Computed values

| crystal | space group | case | method | remark | result |
|---|---|---|---|---|---|
| Bi2 O1 S2 | #129 | self-localized hole | r2SCAN+rVV10 | no self-trapped carrier was found | self-trapping energy E_ST 0.00 eV |
| zinc tungstate (ZnWO4) | #13 | small electron polaron | DFT-r2SCAN | - | self-trapping energy E_ST 0.10 eV; level position below the CBM 0.68 eV; energy cost of the lattice distortion 0.58 eV; activation energy for hopping 0.04 eV |
| pyrite-type magnesium ditelluride | - | small electron polaron | r2SCAN+rVV10 | - | self-trapping energy E_ST 0.09 eV; level position below the CBM 0.66 eV; energy cost of the lattice distortion 0.57 eV; activation energy for hopping 0.09 eV |
| Ge2 O6 Ti1 | #15 | self-localized hole | DFT-r2SCAN | - | self-trapping energy E_ST 0.80 eV; height of the level above the top of the valence band 2.46 eV; energy cost of the lattice distortion 1.59 eV; activation energy for hopping 0.34 eV |
| Bi1 Ca2 N1 Sr1 | #123 | small electron polaron | r2SCAN+rVV10 | no self-trapped carrier was found | self-trapping energy E_ST 0.00 eV |
| strontium orthogermanate (Sr2GeO4) | #33 | self-localized hole | DFT-r2SCAN | - | self-trapping energy E_ST 1.09 eV; height of the level above the top of the valence band 2.84 eV; energy cost of the lattice distortion 1.75 eV |
| Pt1 Sn1 Te1 | #29 | self-localized hole | DFT-r2SCAN | no self-trapped carrier was found | self-trapping energy E_ST 0.00 eV |
| KAgO | I4/mmm | self-trapped electron | DFT-r2SCAN | no self-trapped carrier was found | self-trapping energy E_ST 0.00 eV |
| B21 H18 K1 | #5 | small electron polaron | DFT-r2SCAN | the carrier may be free | self-trapping energy E_ST 0.60 eV; level position below the CBM 1.25 eV; energy cost of the lattice distortion 0.65 eV |
| Ba1 Ca1 Mg1 P1 Sb1 | #36 | small electron polaron | r2SCAN+rVV10 | no self-trapped carrier was found | self-trapping energy E_ST 0.00 eV |
| rubidium lithium molybdate (RbLiMoO4) | #9 | small electron polaron | DFT-r2SCAN | - | self-trapping energy E_ST 1.07 eV; level position below the CBM 2.31 eV; energy cost of the lattice distortion 1.24 eV; activation energy for hopping 0.42 eV |
| B1 Na3 P2 | #14 | self-localized hole | DFT-r2SCAN | no self-trapped carrier was found | self-trapping energy E_ST 0.00 eV |